Calculations on Bi replacing Ge (Bi_Ge) (site 4 of 4) in SnSi5Ge6 (space group Pmm2) (1 in 12) with DFT-PBE (remark: doubtful) yield a substitution energy E_sub of 1.17 eV.